First-principles data

ordered In0.6Al0.4As0.4Sb0.6 in No. 160 by PET-OMAD-S (machine-learned potential) → formation energy from the elements -0.1 eV/atom
BaSrAu4Sn4 in P4mm by PET-OMat-S (machine-learned potential) → formation energy from the elements -0.6 eV/atom
GdNiMg4Ge2 in R-3m by MACE-MPA-0 (machine-learned potential) → formation energy from the elements -0.3 eV/atom
ordered Ga0.8Al0.2Sb0.4As0.6 in No. 44 by r2SCAN+rVV10 (remark: doubtful: it includes the strain energy of another functional's geometry) → formation energy from the elements -0.3 eV/atom
NaCu3Se2 in R-3m by GGA-PBEsol → formation energy from the elements -0.3 eV/atom
Pd3TeSe5 in No. 146 by r2SCAN+D3(BJ) → formation energy from the elements -0.3 eV/atom
C10H8BrAs3O2 in No. 11 by HSE06+D3(BJ) (remark: doubtful: it includes the strain energy of another functional's geometry) → formation energy from the elements 0.1 eV/atom
C26H10N4S4 in No. 2 by rev-vdW-DF2 (remark: doubtful: it includes the strain energy of another functional's geometry) → formation energy from the elements 0.2 eV/atom
Al3Rh in No. 194 by rSCAN → formation energy from the elements -0.7 eV/atom
Pd2Pt7Cu5W2 in No. 121 by PET-OMat-S (machine-learned potential) → formation energy from the elements -0.1 eV/atom
ordered Mg0.5Hg0.5Se0.75S0.25 in No. 6 by HSE → formation energy from the elements -0.8 eV/atom
NbAg3Se2Te2 in No. 42 by PET-OMat-S (machine-learned potential) → formation energy from the elements -0.2 eV/atom
SbB4P5 in No. 160 by GGA-PBEsol → formation energy from the elements -0.2 eV/atom
Pt2VNiGe2 in P-4m2 by GGA-PBEsol → formation energy from the elements -0.3 eV/atom
WSnAg2O6 in No. 146 by r²SCAN → formation energy from the elements -1.5 eV/atom
ordered Sc2In0.5Ga0.5C in No. 166 by r²SCAN → formation energy from the elements -0.7 eV/atom
Co2CuAl4 in I4/mmm by PET-OMat-S (machine-learned potential) → formation energy from the elements -0.1 eV/atom
GaAlN2 in C2/m by DFT-LDA (remark: doubtful: it includes the strain energy of another functional's geometry) → formation energy from the elements -1.0 eV/atom
ordered Mg1.5Zn0.5Au in No. 65 by DFT-LDA (remark: doubtful: it includes the strain energy of another functional's geometry) → formation energy from the elements -0.5 eV/atom
cubic Ba2BiTaO6 in Fm-3m by MACE-MPA-0 (machine-learned potential) → formation energy from the elements -2.7 eV/atom
Fe4Au2Pd in No. 65 by GGA-PBEsol → formation energy from the elements 0.1 eV/atom
In2SnSe4 in No. 160, R3m atomic arrangement with 10% mixed pairs by PET-MAD-S 1.6 (machine-learned potential) (remark: doubtful: it includes the strain energy of another functional's geometry) → formation energy from the elements -0.6 eV/atom
Zn2Mg2CsAs3 in No. 47 by r²SCAN → formation energy from the elements -0.6 eV/atom
Al4BN4As in No. 160 by GGA-PBEsol → formation energy from the elements -0.9 eV/atom